Computed values

Crystal & System & Functional & Result \\
\hline
the gas-phase protolysis B(CH3)3 + HBr → BBr(CH3)2 + CH4 & - & ωB97X-D3(BJ) & r(B–C) of the reacting bond in the first reactant 1.58 Å; Mayer bond order (MBO) of the reactive B–C bond in the first reactant 1.19; atomic charge of B in the first reactant from Hirshfeld population analysis 0.20 e; length of the hydrogen–bromine bond that reacts in the second reactant 1.42 Å; MBO of the reacting H–Br bond in reactant 2 0.99 \\
intermediate species in the vapor-phase ligand exchange of Co(CH$_{2}$CHCH$_{2}$)(CO)$_{3}$ with BCl$_{3}$ producing CoCl(CO)$_{3}$ and BCl$_{2}$CH$_{2}$CHCH$_{2}$ & singlet, with both the old and the new bonds & ωB97X-D3(BJ) & B-C bond distance (bond that forms during the reaction) 1.60 Å; Mayer bond index of the B-C bond that the reaction creates 1.08 \\